Computed values

PET-OMat-S (machine-learned potential) run on Ta5Mn4Ni (P4/mmm), at 8 GPa finished: atomic volume = 14 Å³ per atom
r2SCAN+rVV10 run on Al3B5N5P3 (P3m1) finished: electronic density of states near the Fermi level (within about 0.4 eV) = 0.280 states/eV per atom
r2SCAN+D3(BJ) run on C14H4S12 (P-1, no. 2), ε_biax = -3% in the (001) plane finished: lattice constant a = 5.973 Å, b-axis lattice constant = 6.191 Å, unit cell dimension c = 12.37 Å, crystallographic density Dx = 2.107 g/cm3, mean nearest-neighbour distance = 1.436 Å, smallest first-neighbour distance of hydrogen = 1.083 Å
DFT-PBEsol run on HgZn4S2Se3 (R3m, no. 160) (remark: without LO-TO splitting) finished: top zone-centre optical mode = 327 cm⁻¹
r2SCAN+D4 run on C14H12O8S4 (P-1), at 3 GPa finished: computed minimum direct energy gap = 0.881 eV
SCAN run on 1T-phase tungsten(IV) selenide finished: computed bandgap = 0.0 eV; vs experimental value: WSe2 (P63/mmc): band gap 1.22 eV (indirect)
DFT-PBEsol run on MnNiS2O8 (P-3m1, no. 164) finished: heat of formation = -1.2 eV per atom
rVV10 run on CHI3 (P63, no. 173), at 8 GPa finished: electron effective mass = 0.41 m_0